Calculated properties

| formula | space group | system | functional | remark | result | expt. |
|---|---|---|---|---|---|---|
| IrCo₂NiGe₄ | Pm | - | PBEsol | - | mass density 10.07 g/cm³; ⟨dNN⟩ 2.361 Å; cell parameter a 5.353 Å; b 3.367 Å; lattice parameter c 6.029 Å; β (conventional cell) 90.05 deg | - |
| PdAgZnCd | F-43m | - | HSE06 | - | formation enthalpy -0.32 eV/atom | - |
| BaSr₃O₃ | Ima2 | - | vdW-DF3-opt2 | doubtful: it includes the strain energy of another functional's geometry | E − E(R3m ordering) 3.944 meV/atom | - |
| BaCrO₄ (barium chromate(VI)) | I4₁/a | -1.5% uniaxial strain along [100] | HSE06 | - | calculated energy band gap 3.88 eV | unstrained BaCrO4 (Pnma): band gap = 2.6 eV |
| Ti₅Cu₃Ga₂ | P3m1 | - | PET-OMat-S (machine-learned potential) | - | C44 38.58 GPa; polycrystalline Poisson's ratio ν (Hill average) 0.408; polycrystalline longitudinal sound velocity 4.393 km/s; transverse sound velocity vt of the polycrystalline aggregate 1.732 km/s; Debye temperature from elastic constants 234.3 K | - |
| Ga₃Al₃As₂Sb₄ | P3m1 | - | LDA | - | volume per atom 26.2 Å³/atom | - |
| Al5P2Sb3 | Imm2 | - | LDA | - | calculated energy band gap 0.41 eV | - |
| BaPb₃O₄ | Cmmm | - | vdW-DF2 | doubtful | direction-averaged hole mass mh (harmonic mean) 0.240 m_e | - |